Crystal  Space group  Functional  Remark  Magnetization M [μ_B/atom]
ZrGe2O6  No. 60  r2SCAN+rVV10  -  0.00
GaSiO3  No. 4  r2SCAN+rVV10  -  0.00
B1 magnesium sulfide  -  r2SCANh  -  0.00
NiOsSb4  No. 4  r²SCAN  -  0.00
Zn3WN4  Pmn21  HSE06  -  0.00
Pb5Ti5O14  No. 1  PBEsol  -  0.00
Cu3TaSe2S2  No. 35  HSE06  -  0.00
CuNiSe2  P3m1  r²SCAN  the magnetic order is undecided  0.00
Co2ZnB  No. 12  PBEsol  -  0.00
Sc3S4  No. 139  r2SCAN+rVV10  -  0.00
Sc2Ni2Al  P4/mbm  r²SCAN  -  0.00
HoPdGa4  No. 63  BEEF-vdW  4f moments left out  0.00
BiIn17Mo3O36  No. 1  HSE06  -  0.00
Sr3Ga2O6  No. 166  r2SCAN+U  -  0.00
Zr4Co4Ge7  No. 139  r²SCAN  -  0.00
Ce3Cu4Si4  No. 71  r²SCAN  the magnetic order is undecided  0.00
Sr2MnHfO6  No. 87  r²SCAN  -  0.00
CuIn2AsTe2  No. 9  r2SCAN+rVV10  -  0.00
BaMn2As2 (barium manganese arsenide)  No. 139  r²SCAN  -  0.00
Al48HfGe11O96  No. 12  r²SCAN  -  0.00
Sr4Cu2O7  Cmmm  r²SCAN  -  0.00
Ag24RuSb7O32  No. 1  r²SCAN  the magnetic order is undecided  0.05
parkerite-type Rh3Bi2S2  -  r²SCAN  -  0.00
Sr2Sb2O7 (strontium pyroantimonate)  No. 74  r²SCAN  -  0.00